{"compound": "C40 TaSi₂", "space_group": "P6₂22", "system": "spin-unpolarized", "method": "r2SCAN meta-GGA", "ρ [g cm⁻³]": 9.12, "cohesive energy [eV/atom]": 6.20, "density of states at the Fermi level [per eV per atom]": 0.313, "observed": "TaSi2 (P6222): density = 9.14 g/cm³ (given as specific gravity)"}
{"compound": "YCo₁₂B₆", "space_group": "R-3m", "method": "r2SCAN meta-GGA", "ρ [g cm⁻³]": 7.71, "formation energy ΔEcp relative to the most competing phases [meV/atom]": 22, "cohesive energy [eV/atom]": 5.40, "density of states at the Fermi level [per eV per atom]": 0.58}
{"compound": "Cs₄InI₅", "space_group": "R-3m", "method": "r2SCAN+rVV10", "ρ [g cm⁻³]": 4.77, "formation energy ΔEcp relative to the most competing phases [meV/atom]": 27, "cohesive energy [eV/atom]": 2.82}
{"compound": "ordered Sr₀.₅Ca₀.₅Au", "space_group": "Pmma", "method": "r2SCAN meta-GGA", "ρ [g cm⁻³]": 7.90, "formation energy ΔEcp relative to the most competing phases [meV/atom]": 16, "cohesive energy [eV/atom]": 3.50, "density of states at the Fermi level [per eV per atom]": 0.62}
{"compound": "Mn₅Cd₂Si", "space_group": "I4/mmm", "method": "r2SCAN meta-GGA", "ρ [g cm⁻³]": 7.04, "formation energy ΔEcp relative to the most competing phases [meV/atom]": 89, "cohesive energy [eV/atom]": 2.92, "density of states at the Fermi level [per eV per atom]": 0.50}
{"compound": "ScHf5Si4", "space_group": "P4/m", "method": "r2SCAN meta-GGA", "ρ [g cm⁻³]": 9.64, "formation energy ΔEcp relative to the most competing phases [meV/atom]": 26, "cohesive energy [eV/atom]": 6.26, "density of states at the Fermi level [per eV per atom]": 0.62}
{"compound": "Zr5Co4Ni", "space_group": "P4/mmm", "method": "r2SCAN meta-GGA", "ρ [g cm⁻³]": 7.56, "formation energy ΔEcp relative to the most competing phases [meV/atom]": 32, "cohesive energy [eV/atom]": 5.51, "density of states at the Fermi level [per eV per atom]": 0.73}
{"compound": "langasite-type La₃Ga₅ZrO₁₄", "method": "r2SCAN meta-GGA", "ρ [g cm⁻³]": 5.82, "formation energy ΔEcp relative to the most competing phases [meV/atom]": 4, "cohesive energy [eV/atom]": 5.98}
{"compound": "KGdMo₂O₈", "space_group": "P-1", "method": "r2SCAN meta-GGA", "ρ [g cm⁻³]": 4.95, "formation energy ΔEcp relative to the most competing phases [meV/atom]": -36, "cohesive energy [eV/atom]": 5.85}
{"compound": "Ca2Ni7AlP3", "space_group": "I-4m2", "method": "r2SCAN meta-GGA", "ρ [g cm⁻³]": 5.70, "formation energy ΔEcp relative to the most competing phases [meV/atom]": 12, "cohesive energy [eV/atom]": 4.64, "density of states at the Fermi level [per eV per atom]": 0.48}
{"compound": "KPt2S3", "space_group": "P-3m1", "method": "r2SCAN+rVV10", "ρ [g cm⁻³]": 6.41, "formation energy ΔEcp relative to the most competing phases [meV/atom]": -29, "cohesive energy [eV/atom]": 4.49, "observed": "KPt2S3 (phase not stated): density = 6.44 g/cm³ (288 K)"}
{"compound": "TmPtGa5", "space_group": "P4/mmm", "method": "r2SCAN meta-GGA", "ρ [g cm⁻³]": 9.39, "formation energy ΔEcp relative to the most competing phases [meV/atom]": 16, "density of states at the Fermi level [per eV per atom]": 0.33}
{"compound": "anti-bixbyite Cd₃N₂", "system": "spin-unpolarized", "method": "r2SCAN+rVV10", "ρ [g cm⁻³]": 7.71, "cohesive energy [eV/atom]": 2.33, "density of states at the Fermi level [per eV per atom]": 0.02, "observed": "Cd3N2 (Ia-3): density = 7.67 g/cm³"}
{"compound": "K₂Mn₃F₈", "space_group": "C2/m", "method": "r2SCAN+U", "ρ [g cm⁻³]": 3.05, "formation energy ΔEcp relative to the most competing phases [meV/atom]": 49}
{"compound": "Sc2Se3", "space_group": "Fddd", "method": "r2SCAN meta-GGA", "ρ [g cm⁻³]": 4.48, "formation energy ΔEcp relative to the most competing phases [meV/atom]": -100, "cohesive energy [eV/atom]": 5.10, "observed": "density = 4.55 g/cm³ (Sc2S3 type, orthorhombic, 298 K), cohesive energy = 4.91 eV per atom (heats of formation)"}
{"compound": "Zn₃BeS₄", "space_group": "P-43m", "method": "r2SCAN+rVV10", "ρ [g cm⁻³]": 3.84, "formation energy ΔEcp relative to the most competing phases [meV/atom]": 18, "cohesive energy [eV/atom]": 3.66}
{"compound": "Sr₃Al₂O₆", "space_group": "R-3c", "method": "r2SCAN meta-GGA", "ρ [g cm⁻³]": 4.06, "formation energy ΔEcp relative to the most competing phases [meV/atom]": 18, "cohesive energy [eV/atom]": 5.89}
{"compound": "KAuCd₃", "space_group": "Cmcm", "method": "r2SCAN meta-GGA", "ρ [g cm⁻³]": 7.07, "formation energy ΔEcp relative to the most competing phases [meV/atom]": 36, "cohesive energy [eV/atom]": 1.69, "density of states at the Fermi level [per eV per atom]": 0.34}
{"compound": "Na₂In₂GeSe₆", "space_group": "Cc", "method": "r2SCAN+rVV10", "ρ [g cm⁻³]": 4.38, "formation energy ΔEcp relative to the most competing phases [meV/atom]": -5, "cohesive energy [eV/atom]": 3.35, "observed": "density = 4.38 g/cm³ (monoclinic, calculated from X-ray cell)"}
{"compound": "HgBiAs", "space_group": "P3m1", "method": "r2SCAN+rVV10", "ρ [g cm⁻³]": 9.79, "formation energy ΔEcp relative to the most competing phases [meV/atom]": 84, "cohesive energy [eV/atom]": 2.06, "density of states at the Fermi level [per eV per atom]": 0.27}
{"compound": "DyBiBr₆", "space_group": "C2", "method": "r2SCAN+rVV10", "ρ [g cm⁻³]": 5.08, "formation energy ΔEcp relative to the most competing phases [meV/atom]": 1}
{"compound": "Fe3Co3Ga2", "space_group": "Pmmm", "method": "r2SCAN meta-GGA", "ρ [g cm⁻³]": 8.55, "formation energy ΔEcp relative to the most competing phases [meV/atom]": 61, "cohesive energy [eV/atom]": 4.39, "density of states at the Fermi level [per eV per atom]": 0.36}
{"compound": "Fe₂IrB₂", "space_group": "P4/mbm", "method": "r2SCAN meta-GGA", "ρ [g cm⁻³]": 11.00, "formation energy ΔEcp relative to the most competing phases [meV/atom]": 88, "cohesive energy [eV/atom]": 5.92, "density of states at the Fermi level [per eV per atom]": 0.53}
{"compound": "tetragonal trirutile CrTa₂O₆", "method": "r2SCAN+rVV10", "ρ [g cm⁻³]": 8.50, "formation energy ΔEcp relative to the most competing phases [meV/atom]": 12, "cohesive energy [eV/atom]": 7.06}
{"compound": "scheelite SrWO4", "space_group": "I41/a", "method": "r2SCAN+U", "ρ [g cm⁻³]": 6.33, "formation energy ΔEcp relative to the most competing phases [meV/atom]": -115, "observed": "density = 6.354 g/cm³ (scheelite)"}
{"compound": "NiIrO₄", "space_group": "Cmmm", "method": "r2SCAN+U", "ρ [g cm⁻³]": 8.41, "formation energy ΔEcp relative to the most competing phases [meV/atom]": -5, "density of states at the Fermi level [per eV per atom]": 0.25}
{"compound": "K₃VO₄", "space_group": "I-42m", "method": "r2SCAN+rVV10", "ρ [g cm⁻³]": 2.67, "formation energy ΔEcp relative to the most competing phases [meV/atom]": 59, "cohesive energy [eV/atom]": 4.72}
{"compound": "Ni₂RhS₄", "space_group": "Imma", "method": "r2SCAN meta-GGA", "ρ [g cm⁻³]": 5.32, "formation energy ΔEcp relative to the most competing phases [meV/atom]": -2, "cohesive energy [eV/atom]": 4.33, "density of states at the Fermi level [per eV per atom]": 0.51}
{"compound": "Sr2MgGe2O7", "space_group": "P-421m", "method": "r2SCAN meta-GGA", "ρ [g cm⁻³]": 4.27, "formation energy ΔEcp relative to the most competing phases [meV/atom]": -10, "cohesive energy [eV/atom]": 5.36}
{"compound": "Fe₁₃Ge₂", "space_group": "P-1", "method": "r2SCAN meta-GGA", "ρ [g cm⁻³]": 8.07, "formation energy ΔEcp relative to the most competing phases [meV/atom]": 11, "cohesive energy [eV/atom]": 4.61, "density of states at the Fermi level [per eV per atom]": 0.51}
{"compound": "LaCuSn₂", "space_group": "P4/nmm", "method": "r2SCAN meta-GGA", "ρ [g cm⁻³]": 7.18, "formation energy ΔEcp relative to the most competing phases [meV/atom]": 105, "cohesive energy [eV/atom]": 4.08, "density of states at the Fermi level [per eV per atom]": 0.60}
{"compound": "Hf₆C₅O", "space_group": "C2/m", "method": "r2SCAN meta-GGA", "ρ [g cm⁻³]": 12.81, "formation energy ΔEcp relative to the most competing phases [meV/atom]": -4, "cohesive energy [eV/atom]": 8.01, "density of states at the Fermi level [per eV per atom]": 0.18}